Computed values

r2SCAN+D3(BJ) gives Ca2LaTaO6 (space group C2/m) a ⟨ε∞⟩ of 4.120 and a zero-frequency electronic refractive index (directional average) of 2.030.
HSE06 predicts that MoRu5 (space group P-62m) has a near-Fermi-level density of states (DOS, window half-width ≈ 0.2 eV) of 0.617 states/eV per atom.
HSE06 predicts that TiAuAl (space group P-62m) has an enthalpy of formation of -0.5 eV atom⁻¹.
GGA-PBEsol gives RbKPtC2 (space group P3m1) an electron effective mass of 0.26 mₑ.
SevenNet-l3i5 (machine-learned potential) predicts that TiV4W (space group F-43m) (+2% biaxial strain in the (001) plane, other dimensions held) has an E_strain of 14.43 meV per atom and a direction-averaged in-plane stress σip (positive for tension) of 7.576 GPa.
MACE-MPA-0+D3(BJ) (machine-learned potential) gives MgGeAs2O8 (space group C2/m) a bulk modulus B0 of 80 GPa.
r²SCAN predicts that ordered Ba0.25Sr0.75O (space group Pm-3m) (at 8 GPa) has a calculated min. direct gap of 2.649 eV.
GGA-PBEsol predicts that Na3TaSe4 (space group I-42m) has an elastic stiffness constant C33 of 24.05 GPa, an elastic stiffness constant C44 of 3.60 GPa, a highest phonon frequency at q = 0 for the cell used in the calculation of 274.8 cm^-1, a νH of 0.413, an isotropic aggregate VP of 2.615 km/s and a S-wave velocity of the polycrystalline material of 1.006 km/s.
GW (G0W0 from HSE06) gives In2Al3P4Sb (space group Cm) a calculated band gap of 2.0 eV.
PET-OMat-S (machine-learned potential) predicts that MgHgZn2S4 (space group P3m1) has an elastic stiffness constant C44 of 19.80 GPa, a νH of 0.326, an isotropic aggregate VP of 4.486 km/s, a S-wave velocity of the polycrystalline material of 2.277 km/s and a ΘD (elastic) of 269.1 K.
optB88-vdW gives LiHg2TlS4 (space group I-42m) a G_VRH of 12.46 GPa, a polycrystalline Young's modulus (Hill) of 33.95 GPa, an elastic stiffness constant C11 of 47.88 GPa, an elastic stiffness constant C12 of 36.77 GPa, an elastic stiffness constant C13 of 36.94 GPa and an elastic stiffness constant C33 of 52.71 GPa.
LDA predicts that ordered Sn0.5Ge0.5O2 (space group Pmmm) (+4.5% uniaxial strain along [100]) has a lowest zone-center optical phonon frequency (negative if imaginary) of 96.32 cm^-1.
SevenNet-0 (machine-learned potential) gives Ir2PdSi2 (space group P4/mbm) a G_VRH of 32.92 GPa, a polycrystalline Young's modulus (Hill) of 94.54 GPa, an elastic stiffness constant C11 of 288.6 GPa, an elastic stiffness constant C12 of 262.8 GPa, an elastic stiffness constant C13 of 196.2 GPa and an elastic stiffness constant C33 of 325.8 GPa.
As measured, unstrained SrO (Fm-3m) has a band gap of 5.8 eV. MS2 predicts that rock-salt SrO (space group Fm-3m) (-1.2% biaxial strain in the (110) plane) has a calculated band gap of 3.5 eV.
SCAN+rVV10 gives Hf5NbPd2 (space group I4/mmm) (remark: doubtful: it includes the strain energy of another functional's geometry) an enthalpy of mixing ΔH_mix from the Cmmm end members Nb3Pd and Hf3Pd of -24.15 meV per atom.
LDA predicts that Cr2Ir (space group Fd-3m) (remark: without LO-TO splitting) has a highest Γ-point phonon frequency of 303 cm^-1.
PET-MAD-S 1.6 (machine-learned potential) gives NbWRuC3 (space group Amm2) an enthalpy of formation of -0.1 eV atom⁻¹.
r²SCAN gives HfZrCu (space group P4/mmm) an orientationally averaged unscreened plasma frequency of 3.364 eV, a Drude plasma frequency for light polarized in the basal plane of 3.604 eV, a bare c-axis plasma frequency ωp,c of 2.823 eV, a directionally averaged resistivity–mean free path product of 19.61 10⁻¹⁶ Ω m², an in-plane ρλ product of 16.50 10⁻¹⁶ Ω m² and a ρλ figure of merit for c-axis transport of 31.44 10⁻¹⁶ Ω m².
LDA gives Cu2HfP2 (space group P-3m1) a volume per atom of 14 Å³/atom.
GGA-PBEsol predicts that Ba2BiTaO6 (space group R-3) (+2% biaxial strain in the (10-10) plane) has an E_strain of 3.375 meV per atom and a direction-averaged in-plane stress σip (positive for tension) of 2.884 GPa.
SCAN gives NaBeAs (space group P-6m2) an enthalpy of formation of -0.5 eV atom⁻¹.
HSE06 gives GaAlN2 (space group R-3m) (at 16 GPa) a calculated band gap of 4.3 eV.
HSE06 gives In6AlP7 (space group I-4m2) a calculated band gap of 1.6 eV.
PET-OMAD-S (machine-learned potential) gives LiZrCu4 (space group F-43m) a volume per atom of 14 Å³/atom.